An O atom (bonded to 2 In and 2 Ga; 3.16 Å from the defect) at interstitial H (charge -1; as H on metal; nearest metals Ga at 1.6 Å, In at 2.6 Å, Zn at 2.7 Å, In at 3.4 Å and Ga at 3.6 Å) in amorphous InGaZnO4 of low density (4.75 g/cm³) was studied in r2SCAN (remark: such values missed their lab check; a learned potential made the glass; usually not the lowest form at this charge; the sign means little, as η is near 1), where its ¹⁷O NMR quadrupolar coupling parameter C_Q equals 3.66 MHz and its asymmetry η_Q of the quadrupole coupling tensor equals 0.91.